Calculated properties

| Compound | System | Functional | Contribution of carbon 2p atomic orbitals to the molecular orbital holding the excess electron in the dissociated anion [%] | Contribution of oxygen 2p atomic orbitals to the molecular orbital holding the excess electron in the dissociated anion [%] | Portion of the attached electron's MO in the fragmented anion not spanned by the occupied free-atom shells [%] | RMS radius of the excess-electron orbital in the fragmented anion [angstrom] |
|---|---|---|---|---|---|---|
| gaseous Pt(CO)3(NH3) | name: amminetricarbonylplatinum | ωB97M-V//ωB97X-D3(BJ) | 62 | 23 | 13 | 2.4 |